Calculated properties

| formula | case | functional | remark | FS energy vs. bare neutral DB, H2(g) and a hole at the GaAs VB edge [eV] |
|---|---|---|---|---|
| near-interface As dangling bond back-bonded to three Ga atoms in HfO2/GaAs(110) | 1.2 Å into the GaAs from interface 2, the lower (110) face of GaAs against HfO2, total charge +1, reaction: As-H + H in a bond of the channel → bare As + H2 | HSE | one path at one site in one model; the bonds that change differ from those named; the end was held apart, and is no minimum; the H2 is bound to the site; the products have a lower arrangement; a lower spin state wasn't relaxed; not checked against measurements | 0.77 |
| arsenic dangling bond with two Ga back-bond neighbors near the interface between Al2O3 and As-terminated GaAs(001) | 0.7 Å into the GaAs from interface 1, the upper As-terminated (001) face of GaAs against Al2O3, total charge +1, reaction: As-H + H in a bond of the channel → bare As + H2 | HISS | one path at one site in one model; the bonds that change differ from those named; an end point may not be fully relaxed; not checked against measurements | -1.11 |